Computed values

1. rhombohedral Na2TaNbO6 in R-3: PBEsol (remark: doubtful) electron band mass 0.46 m₀
2. zinc blende boron arsenide, at 3 GPa: PBEsol electron band mass 0.29 m₀
3. tetragonal Cu2InAlTe4 in I-4: optB88-vdW electron band mass 0.05 m₀
4. tetragonal SnAl2HfO6 in P4/mmm: LAK electron band mass 0.57 m₀
5. Tl3AsSe2S in Cm, +0.8% uniaxial strain along [001]: PBEsol electron band mass 0.34 m₀
6. monoclinic HZO in Pc: mBJ electron band mass 1.68 m₀
7. YAl3N4 in C2/m, on the lattice of YSc3N4: PBEsol electron band mass 0.16 m₀
8. tetragonal AlScGaN3 in I4mm: PBEsol (remark: doubtful) electron band mass 0.24 m₀
9. 2H-aluminum phosphide: r2SCAN electron band mass 0.32 m₀
10. tetragonal Hf3ZrO8 in P-42m, +1% biaxial strain in the (001) plane, other dimensions held: PW91 electron band mass 0.87 m₀
11. cubic perovskite AlBiO3 in Pm-3m, at 5 GPa: r2SCAN electron band mass 0.21 m₀
12. tetragonal Ba2ZrTiO6 in P4/mmm: LAK electron band mass 0.65 m₀